DFT results

## structural model 2 of SiO₂ on (001)-oriented Si, O vacancy with added H (charge +1; 1.3 Å into the Si from the interface; nearest its centre are Si at 0.9 Å, H at 1.1 Å and O at 1.9 Å) in a stack
PBEsol on HSE06 geometries results
remark: atoms' shifts narrowly missed their lab check; one small model of the interface
initial-state Si 2p binding energy shift due to the defect, for a single atom 0.9 Å from the defect centre: 0.88 eV
initial-state O 1s binding energy shift due to the defect, for a single atom 1.9 Å from the defect centre: 0.87 eV
initial-state Si 2p binding energy shift due to the defect, for a single atom 2.3 Å from the defect centre: 0.13 eV
initial-state Si 2p binding energy shift due to the defect, for a single atom 2.7 Å from the defect centre: 0.93 eV
defect-induced Si 2p core-level binding energy shift (initial-state approximation, single atom at 3.1 Å from the defect centre, 3rd highest in value of 3 groups there): 0.43 eV
defect-induced Si 2p core-level binding energy shift (initial-state approximation, single atom at 3.1 Å from the defect centre, 2nd highest in value of 3 groups there): 0.53 eV